Simulation summary

| compound | symmetry | system | method | remark | result |
|---|---|---|---|---|---|
| BiNbC2 | R3m | sheet, 3 layers | PBE+D3(BJ) | doubtful | electron work function 5.7 eV |
| α-TiBr3 | - | 2D sheet, 2L | HSE06 | - | maximum atom-resolved spin moment 0.859 Bohr magnetons |
| tetragonal Ba3SrIn2Ta2O12 | No. 107 | - | MACE-MPA-0 (machine-learned potential) | doubtful: the cell and its end members may not have kept one structure | mixing enthalpy with respect to P4/mmm Ba2InTaO6 and P4/mmm Sr2InTaO6 -0.624 meV per atom |
| monoclinic ordered W0.5Mo0.5Se2 | No. 8 | 2D sheet, 2L | r²SCAN+D3(BJ) | - | cleavage energy Ecl 0.5 J/m2 |
| Ta2Se4S | Cm | - | PBE+D3(BJ) | - | mass density 7.701 g/cm3; average nearest-neighbor distance 2.507 angstrom; length of lattice vector a 15.94 angstrom; lattice parameter b 3.455 angstrom; unit-cell edge length c 5.808 angstrom; β (conventional cell) 106.8 deg |
| hexagonal NbSeTe | No. 186 | 2D sheet, 3L | rev-vdW-DF2 | - | average DOS within approximately ±0.2 eV of the Fermi level 1.026 states/eV per atom |
| hexagonal MoN | No. 194 | Nb substitutional on Mo (site 2 of 2), 1-in-16 replacement | GGA-PBE | - | average DOS within approximately ±0.4 eV of the Fermi level 0.430 states/eV per atom |
| monoclinic Pb5SnO6 | No. 6 | 2D sheet, 2L | r²SCAN+rVV10 | - | calculated Eg^dir 2.094 eV |
| WMoS3Se | P3m1 | Bi substituting for Mo, 25% Bi | PBE+D3(BJ) | - | length of lattice vector a 3.288 angstrom; unit-cell edge length c 12.05 angstrom; mean distance between the dopant and its 6 nearest neighbours 2.627 angstrom; volumetric strain based on volume per atom 5.112 % |
| WMoTe4 | Cm | - | PBE+D3(BJ) | - | formation energy -0.2 eV atom⁻¹ |
| ZnSe | - | - | LDA | - | birefringence (ne − no) 0.000 |
| cubic InN | - | neutral N vacancy, N-rich limit, 32-atom supercell | GGA-PBEsol | doubtful | defect formation enthalpy ΔHf 1.5 eV |